DFT results

crystal, space group, functional, result
BaV4O6, P4/mmm, SevenNet-l3i5 (machine-learned potential), C44 65.14 GPa; Voigt-Reuss-Hill Poisson ratio ν_VRH 0.191; polycrystalline longitudinal sound velocity 6.277 km s⁻¹; transverse wave speed cT in a polycrystalline solid 3.879 km s⁻¹; ΘD (elastic) 552.7 K
PbO, P4/nmm, LDA, C44 5.56 GPa; Voigt-Reuss-Hill Poisson ratio ν_VRH 0.300
CoCu3Al4, P4/mmm, MACE-MPA-0 (machine-learned potential), C44 76.47 GPa; Voigt-Reuss-Hill Poisson ratio ν_VRH 0.349; polycrystalline longitudinal sound velocity 5.801 km s⁻¹; transverse wave speed cT in a polycrystalline solid 2.797 km s⁻¹; ΘD (elastic) 401.3 K
ZrAgAl, P-62m, PET-OMAD-S (machine-learned potential), C44 72.94 GPa; Voigt-Reuss-Hill Poisson ratio ν_VRH 0.307; polycrystalline longitudinal sound velocity 5.230 km s⁻¹; transverse wave speed cT in a polycrystalline solid 2.758 km s⁻¹; ΘD (elastic) 348.4 K
Ca5Se4Te, I4/m, PET-OMAD-S+D3(BJ) (machine-learned potential), C44 23.14 GPa; Voigt-Reuss-Hill Poisson ratio ν_VRH 0.233; polycrystalline longitudinal sound velocity 4.771 km s⁻¹; transverse wave speed cT in a polycrystalline solid 2.815 km s⁻¹; ΘD (elastic) 316.6 K
Al7Ni, I4/mmm, MACE-MPA-0 (machine-learned potential), C44 23.70 GPa; Voigt-Reuss-Hill Poisson ratio ν_VRH 0.378; polycrystalline longitudinal sound velocity 6.298 km s⁻¹; transverse wave speed cT in a polycrystalline solid 2.787 km s⁻¹; ΘD (elastic) 377.2 K
W5Mo2, R-3m, PET-MAD-S 1.6 (machine-learned potential), C44 112.6 GPa; Voigt-Reuss-Hill Poisson ratio ν_VRH 0.292; polycrystalline longitudinal sound velocity 4.759 km s⁻¹; transverse wave speed cT in a polycrystalline solid 2.581 km s⁻¹; ΘD (elastic) 340.9 K
BaPdAgGa, R3m, SevenNet-0 (machine-learned potential), C44 13.05 GPa; Voigt-Reuss-Hill Poisson ratio ν_VRH 0.348; polycrystalline longitudinal sound velocity 3.188 km s⁻¹; transverse wave speed cT in a polycrystalline solid 1.539 km s⁻¹; ΘD (elastic) 174.6 K
Sn2AuCo, P-3m1, PET-OMat-S (machine-learned potential), C44 47.58 GPa; Voigt-Reuss-Hill Poisson ratio ν_VRH 0.325; polycrystalline longitudinal sound velocity 3.736 km s⁻¹; transverse wave speed cT in a polycrystalline solid 1.901 km s⁻¹; ΘD (elastic) 234.2 K
ZnMg3SeTe3, P3m1, PET-OMat-S (machine-learned potential), C44 11.64 GPa; Voigt-Reuss-Hill Poisson ratio ν_VRH 0.333; polycrystalline longitudinal sound velocity 3.791 km s⁻¹; transverse wave speed cT in a polycrystalline solid 1.895 km s⁻¹; ΘD (elastic) 200.8 K
Au3Ni4Cr, I4/mmm, PET-OMat-S (machine-learned potential), C44 83.59 GPa; Voigt-Reuss-Hill Poisson ratio ν_VRH 0.299; polycrystalline longitudinal sound velocity 3.861 km s⁻¹; transverse wave speed cT in a polycrystalline solid 2.068 km s⁻¹; ΘD (elastic) 288.2 K
ScYSb, P4/nmm, PET-MAD-S 1.6 (machine-learned potential), C44 36.49 GPa; Voigt-Reuss-Hill Poisson ratio ν_VRH 0.245; polycrystalline longitudinal sound velocity 4.696 km s⁻¹; transverse wave speed cT in a polycrystalline solid 2.730 km s⁻¹; ΘD (elastic) 305.7 K
AlTi4Mo5, P4/mmm, PET-OMAD-S (machine-learned potential), C44 12.95 GPa; Voigt-Reuss-Hill Poisson ratio ν_VRH 0.423; polycrystalline longitudinal sound velocity 5.102 km s⁻¹; transverse wave speed cT in a polycrystalline solid 1.862 km s⁻¹; ΘD (elastic) 253.7 K
Sn2Ti6As, P-62m, PET-MAD-S 1.6 (machine-learned potential), C44 64.42 GPa; Voigt-Reuss-Hill Poisson ratio ν_VRH 0.348; polycrystalline longitudinal sound velocity 5.178 km s⁻¹; transverse wave speed cT in a polycrystalline solid 2.500 km s⁻¹; ΘD (elastic) 319.6 K
CuAg2SbTe4, I-4, PET-MAD-S 1.6 (machine-learned potential), C44 15.10 GPa; Voigt-Reuss-Hill Poisson ratio ν_VRH 0.386; polycrystalline longitudinal sound velocity 3.066 km s⁻¹; transverse wave speed cT in a polycrystalline solid 1.320 km s⁻¹; ΘD (elastic) 140.6 K
Al5AgCo4, P4/mmm, PET-OMat-S (machine-learned potential), C44 87.80 GPa; Voigt-Reuss-Hill Poisson ratio ν_VRH 0.272; polycrystalline longitudinal sound velocity 6.251 km s⁻¹; transverse wave speed cT in a polycrystalline solid 3.496 km s⁻¹; ΘD (elastic) 498.1 K